{"formula": "periclase (magnesium oxide)", "case": "indium hopping between interstitial positions, path: the lowest for long-range travel, charge +1", "xc": "r2SCAN", "remark": "a rival form or path lies close; not checked against measurements", "activation volume for migration (positive when the barrier increases with pressure) [Å3]": 3.1, "strain derivative of the migration barrier for biaxial strain in the (001) plane (tensile positive), minimum over orientations [meV/%]": -285, "dE_m/dε for in-plane biaxial strain, (001) plane (ε > 0 in tension, max. over orientations) [meV/%]": 75, "lower limit over orientations of the slope of hopping barrier versus tensile strain, uniaxial loading along [110] [meV/%]": -179, "maximum strain derivative of the migration barrier over orientations, uniaxial stress along [110] (tensile strain positive) [meV/%]": 36}
{"formula": "the gas-phase dissociative ionization e⁻ + Zr(MeCp) → Zr⁺ + MeCp + 2 e⁻", "xc": "CCSD(T)//ωB97X-D3(BJ)", "remark": "not checked against measurements; a ground state's spin is unsure; an atom's spin-orbit lowering may be too small", "reaction threshold energy from thermochemistry at 0 K [eV]": 10.60}
{"formula": "the reaction CCCH2CH(O)CC* → CCCH2CHO* + C2* on W(110)", "xc": "RPBE//rev-vdW-DF2", "remark": "not checked against measurements", "Δ_rE for separately adsorbed species [eV]": -0.30}
{"formula": "a free-standing (112) film of 8 cation layers cut from tetragonal (P42/nmc) Hf0.5Zr0.5O2", "case": "indexed on a 3.6 × 3.6 × 5.2 Å cell, Hf and Zr in alternate planes, 2×1 cell, bare", "xc": "r²SCAN+rVV10", "remark": "not checked against measurements; it may have no barrier to the lower form; only metastable", "abs. IP polar displacement, cations vs. anions, film center [Å]": 0.035, "mid-film cation–anion polar displacement (out-of-plane magnitude) [Å]": 0.000}